With DFT (LDA), we obtain for ferroelectric ZrO2 (space group Pca2_1) with yttrium on 12.5% of the cation sites filling contiguous a-normal cation layers in succession and compensated by vacancies on 3.12% of the oxygen sites (zero stress, Zr28Y4O62 supercell, homogeneous switching via Pbcm with O atoms crossing the cation planes) (remark: the same calculation in r2SCAN+rVV10 missed its lab check; the polar phase is strongly distorted; includes an atom's hop to another site; real films switch at far lower fields) an intrinsic coercive field from the maximum slope of the switching path, forward of 18.2 MV/cm and a backward-switching intrinsic Ec, from the steepest gradient of the energy–polarization path of 17.9 MV/cm. With r²SCAN+rVV10, we obtain for ZrO2 (polar orthorhombic Pca2₁) doped with Cd on 6.25% of the cation sublattice and charge-balanced by vacancies on 3.12% of O sites (stress-free, single Zr30Cd2O62 special quasirandom structure, collective polarization reversal through the nonpolar tetragonal intermediate) (remark: this method missed its lab check; real films switch at far lower fields) an intrinsic coercive field from the maximum slope of the switching path, forward of 7.9 MV/cm and a backward-switching intrinsic Ec, from the steepest gradient of the energy–polarization path of 3.4 MV/cm. With DFT-r2SCAN, we obtain for ZrO2 (polar orthorhombic Pca2₁) doped with Sr on 3.12% of the cation sublattice and charge-balanced by vacancies on 1.56% of O sites ((001) film with εxx = εyy = +2% in the film plane, one Zr31SrO63 SQS supercell, homogeneous reversal via space group Pbcm, O atoms traversing the cation planes) (remark: the same calculation in r2SCAN+rVV10 missed its lab check; real films switch at far lower fields) an intrinsic coercive field from the maximum slope of the switching path, forward of 15.1 MV/cm and a backward-switching intrinsic Ec, from the steepest gradient of the energy–polarization path of 15.1 MV/cm. With DFT-r2SCAN, we obtain for ZrO2 (polar orthorhombic Pca2₁) doped with Gd on 6.25% of the cation sublattice and charge-balanced by vacancies on 1.56% of O sites ((001) film with εxx = εyy = +1% in the film plane, one Zr30Gd2O63 SQS supercell, homogeneous reversal via space group Pbcm, O atoms traversing the cation planes) (remark: the same calculation in r2SCAN+rVV10 missed its lab check; real films switch at far lower fields) an intrinsic coercive field from the maximum slope of the switching path, forward of 16.3 MV/cm and a backward-switching intrinsic Ec, from the steepest gradient of the energy–polarization path of 15.0 MV/cm. Calculations on wurtzite GaN with Sc on 50% of the cation sites (stress-free, one quasi-random Ga24Sc24N48 cell, uniform polarization reversal through the layered hexagonal structure) with r²SCAN+rVV10 (remark: this method missed its lab check; real films switch at far lower fields) yield an intrinsic coercive field from the maximum slope of the switching path, forward of 8.5 MV/cm and a backward-switching intrinsic Ec, from the steepest gradient of the energy–polarization path of 8.3 MV/cm. Calculations on Zn-Hf co-doped wurtzite GaN with 16.7% Zn and 16.7% Hf on the cation sites (zero external stress, single Ga32Zn8Hf8N48 SQS cell, concerted ferroelectric switching via layered hexagonal geometry) with DFT-PBEsol (remark: the same calculation in r2SCAN+rVV10 missed its lab check; real films switch at far lower fields) yield an intrinsic coercive field from the maximum slope of the switching path, forward of 22.7 MV/cm and a backward-switching intrinsic Ec, from the steepest gradient of the energy–polarization path of 23.8 MV/cm. With r²SCAN+rVV10, we obtain for wurtzite Al0.67Sc0.33N with Mg on 8.33% of the cation sites and Hf on 8.33% of the cation sites (stress-free, one quasi-random Al24Sc16Hf4Mg4N48 cell, uniform polarization reversal through the layered hexagonal structure) (remark: this method missed its lab check; real films switch at far lower fields) an intrinsic coercive field from the maximum slope of the switching path, forward of 5.3 MV/cm and a backward-switching intrinsic Ec, from the steepest gradient of the energy–polarization path of 3.4 MV/cm. Calculations on ZrO2 (polar orthorhombic Pca2₁) doped with Ba on 3.12% of the cation sublattice and charge-balanced by vacancies on 1.56% of O sites ((111) film with εxx = εyy = -1% in the film plane, one Zr31BaO63 SQS supercell, homogeneous reversal via space group Pbcm, O atoms traversing the cation planes) with r²SCAN+rVV10 (remark: this method missed its lab check; real films switch at far lower fields) yield an intrinsic coercive field from the maximum slope of the switching path, forward of 14.7 MV/cm and a backward-switching intrinsic Ec, from the steepest gradient of the energy–polarization path of 14.2 MV/cm. With DFT-PBEsol, we obtain for ZrO2:Si (Pca2₁, Si on 3.12% of cation sites) (zero stress, one Zr31SiO64 SQS supercell, coherent switching, oxygen moving across the cation planes, Pbcm pathway) (remark: the same calculation in r2SCAN+rVV10 missed its lab check; real films switch at far lower fields) an intrinsic coercive field from the maximum slope of the switching path, forward of 17.1 MV/cm and a backward-switching intrinsic Ec, from the steepest gradient of the energy–polarization path of 17.1 MV/cm. Calculations on Al0.67Sc0.33N (wurtzite), Ga content 16.7% of cation sites ((0001) thin film, in-plane biaxial strain -3%, one Al24Sc16Ga8N48 quasirandom supercell, homogeneous ferroelectric switching along the path through the planar h-BN-like configuration) with DFT-r2SCAN (remark: the same calculation in r2SCAN+rVV10 missed its lab check; real films switch at far lower fields) yield an intrinsic coercive field from the maximum slope of the switching path, forward of 37.7 MV/cm and a backward-switching intrinsic Ec, from the steepest gradient of the energy–polarization path of 38.7 MV/cm. Calculations on wurtzite ZnO with Be on 16.7% of the cation sites (stress-free, one quasi-random Zn40Be8O48 cell, uniform polarization reversal through the layered hexagonal structure) with r²SCAN+rVV10 (remark: this method missed its lab check; real films switch at far lower fields) yield an intrinsic coercive field from the maximum slope of the switching path, forward of 23.4 MV/cm and a backward-switching intrinsic Ec, from the steepest gradient of the energy–polarization path of 23.6 MV/cm. With DFT-r2SCAN, we obtain for wurtzite Al0.67Sc0.33N with La on 16.7% of the cation sites ((0001) film at -1% biaxial strain, one quasi-random Al24Sc16La8N48 cell, uniform polarization reversal through the layered hexagonal structure) (remark: the same calculation in r2SCAN+rVV10 missed its lab check; real films switch at far lower fields) an intrinsic coercive field from the maximum slope of the switching path, forward of 27.1 MV/cm and a backward-switching intrinsic Ec, from the steepest gradient of the energy–polarization path of 27.7 MV/cm. Calculations on Al0.75Sc0.25N (wurtzite), Ga content 16.7% of cation sites ((0001) thin film, in-plane biaxial strain +1%, one Al28Sc12Ga8N48 quasirandom supercell, homogeneous ferroelectric switching along the path through the planar h-BN-like configuration) with DFT-PBEsol (remark: the same calculation in r2SCAN+rVV10 missed its lab check; real films switch at far lower fields) yield an intrinsic coercive field from the maximum slope of the switching path, forward of 21.9 MV/cm and a backward-switching intrinsic Ec, from the steepest gradient of the energy–polarization path of 21.5 MV/cm. With DFT (LDA), we obtain for ZrO2:Ti (Pca2₁, Ti on 6.25% of cation sites) ((001)-oriented film at +1% epitaxial strain, biaxial, one Zr30Ti2O64 special quasirandom structure, uniform switching in which polar layers become spacers and vice versa) (remark: the same calculation in r2SCAN+rVV10 missed its lab check; real films switch at far lower fields) an intrinsic coercive field from the maximum slope of the switching path, forward of 25.1 MV/cm and a backward-switching intrinsic Ec, from the steepest gradient of the energy–polarization path of 21.1 MV/cm. Calculations on AlN (wurtzite), Sc content 41.7% of cation sites ((0001) thin film, in-plane biaxial strain +1%, one Al28Sc20N48 quasirandom supercell, homogeneous ferroelectric switching along the path through the planar h-BN-like configuration) with r²SCAN+rVV10 (remark: this method missed its lab check; real films switch at far lower fields) yield an intrinsic coercive field from the maximum slope of the switching path, forward of 13.3 MV/cm and a backward-switching intrinsic Ec, from the steepest gradient of the energy–polarization path of 13.5 MV/cm. Calculations on polar orthorhombic (Pca21) Hf0.5Zr0.5O2 with Ca on 3.12% of the cation sites and compensating vacancies on 1.56% of the O sites ((001) film at +1% biaxial strain, one quasi-random Zr16Hf15CaO63 cell, uniform polarization reversal with oxygen crossing the cation planes, through Pbcm) with DFT (LDA) (remark: the same calculation in r2SCAN+rVV10 missed its lab check; real films switch at far lower fields) yield an intrinsic coercive field from the maximum slope of the switching path, forward of 17.1 MV/cm and a backward-switching intrinsic Ec, from the steepest gradient of the energy–polarization path of 17.1 MV/cm. Calculations on AlN (wurtzite), Sc content 33.3% of cation sites ((0001) thin film, in-plane biaxial strain +3%, one Al32Sc16N48 quasirandom supercell, homogeneous ferroelectric switching along the path through the planar h-BN-like configuration) with r²SCAN+rVV10 (remark: this method missed its lab check; real films switch at far lower fields) yield an intrinsic coercive field from the maximum slope of the switching path, forward of 9.2 MV/cm and a backward-switching intrinsic Ec, from the steepest gradient of the energy–polarization path of 9.1 MV/cm. Calculations on ZnO (wurtzite), Mg content 58.3% of cation sites (zero external stress, single Mg28Zn20O48 SQS cell, concerted ferroelectric switching via layered hexagonal geometry) with r²SCAN+rVV10 (remark: this method missed its lab check; real films switch at far lower fields) yield an intrinsic coercive field from the maximum slope of the switching path, forward of 8.5 MV/cm and a backward-switching intrinsic Ec, from the steepest gradient of the energy–polarization path of 8.5 MV/cm. With DFT-PBEsol, we obtain for Hf0.5Zr0.5O2 (polar orthorhombic Pca2₁) doped with Fe on 18.8% of the cation sublattice and charge-balanced by vacancies on 4.69% of O sites (stress-free, single Hf13Zr13Fe6O61 special quasirandom structure, collective polarization reversal through the nonpolar tetragonal intermediate) (remark: the same calculation in r2SCAN+rVV10 missed its lab check; an electronic state is unsure; the tetragonal structure is no minimum here, so the path may pass by others; real films switch at far lower fields) an intrinsic coercive field from the maximum slope of the switching path, forward of 10.6 MV/cm and a backward-switching intrinsic Ec, from the steepest gradient of the energy–polarization path of 8.4 MV/cm. Calculations on Hf0.5Zr0.5O2 (polar orthorhombic Pca2₁) doped with Ga on 6.25% of the cation sublattice and charge-balanced by vacancies on 1.56% of O sites ((001)-oriented film at +1% epitaxial strain, biaxial, one Hf15Zr15Ga2O63 special quasirandom structure, uniform switching in which polar layers become spacers and vice versa) with DFT (LDA) (remark: the same calculation in r2SCAN+rVV10 missed its lab check; real films switch at far lower fields) yield an intrinsic coercive field from the maximum slope of the switching path, forward of 26.1 MV/cm and a backward-switching intrinsic Ec, from the steepest gradient of the energy–polarization path of 17.6 MV/cm. With DFT-r2SCAN, we obtain for wurtzite Ga0.75Sc0.25N with B on 12.5% of the cation sites (stress-free, one quasi-random Ga30Sc12B6N48 cell, uniform polarization reversal through the layered hexagonal structure) (remark: the same calculation in r2SCAN+rVV10 missed its lab check; real films switch at far lower fields) an intrinsic coercive field from the maximum slope of the switching path, forward of 26.6 MV/cm and a backward-switching intrinsic Ec, from the steepest gradient of the energy–polarization path of 28.1 MV/cm. With DFT-r2SCAN, we obtain for Ca-Si co-doped wurtzite AlN with 25% Ca and 25% Si on the cation sites (zero external stress, single Al24Ca12Si12N48 SQS cell, concerted ferroelectric switching via layered hexagonal geometry) (remark: the same calculation in r2SCAN+rVV10 missed its lab check; real films switch at far lower fields) an intrinsic coercive field from the maximum slope of the switching path, forward of 49.7 MV/cm and a backward-switching intrinsic Ec, from the steepest gradient of the energy–polarization path of 39.5 MV/cm. With DFT-PBEsol, we obtain for Hf0.5Zr0.5O2:(Y,Ta) in the polar Pca2₁ phase, on 12.5% and 12.5% of cation sites respectively (at zero stress, one Hf12Zr12Y4Ta4O64 SQS realization, spatially uniform switching, roles of polar and spacer layers exchanged) (remark: the same calculation in r2SCAN+rVV10 missed its lab check; another path to the same state is lower; real films switch at far lower fields) an intrinsic coercive field from the maximum slope of the switching path, forward of 12.4 MV/cm and a backward-switching intrinsic Ec, from the steepest gradient of the energy–polarization path of 13.3 MV/cm. Calculations on Hf0.5Zr0.5O2:Ge (Pca2₁, Ge on 6.25% of cation sites) ((001)-oriented film at -1% epitaxial strain, biaxial, one Hf15Zr15Ge2O64 special quasirandom structure, uniform switching in which polar layers become spacers and vice versa) with DFT-PBEsol (remark: the same calculation in r2SCAN+rVV10 missed its lab check; real films switch at far lower fields) yield an intrinsic coercive field from the maximum slope of the switching path, forward of 10.2 MV/cm and a backward-switching intrinsic Ec, from the steepest gradient of the energy–polarization path of 9.8 MV/cm.